B2 CoFe [Pm-3m], (110) surface, 9.9 Å film | vdW-DF | electronic density of states near the Fermi level (within about 0.2 eV) 0.647 states/eV per atom | spin polarisation of the electronic states near the Fermi level -49.00 % | largest local magnetic moment (spin contribution) 2.941 Bohr magnetons
monoclinic NiZnAl2 [P21/m, #11], (100) facet, film thickness 18.6 Å | BLYP | electronic density of states near the Fermi level (within about 0.2 eV) 0.385 states/eV per atom
hcp Ru [P63/mmc] | GGA-PBE | electronic density of states near the Fermi level (within about 0.2 eV) 0.729 states/eV per atom
Y4AgHg2In [R-3m], (11-20) surface, 7.8 Å film | r2SCAN+rVV10 | electronic density of states near the Fermi level (within about 0.2 eV) 0.881 states/eV per atom
TiTaNbC3 [P3m1], (11-20) surface, 4.6 Å film | r²SCAN | electronic density of states near the Fermi level (within about 0.2 eV) 0.497 states/eV per atom
tetragonal dizirconium silicide (Zr2Si) [I4/mcm, #140], (101) facet, film thickness 6.2 Å | GGA-PBE | electronic density of states near the Fermi level (within about 0.2 eV) 1.019 states/eV per atom
CoNi2 [P-3m1] | LDA | electronic density of states near the Fermi level (within about 0.2 eV) 1.190 states/eV per atom | average Fermi velocity 3.083 10⁵ m/s | spin polarisation of the electronic states near the Fermi level -73.60 % | largest local magnetic moment (spin contribution) 1.716 Bohr magnetons
Li2Ag5 [C2/m], (100) surface, 4.9 Å film | GGA-PBEsol | electronic density of states near the Fermi level (within about 0.2 eV) 0.228 states/eV per atom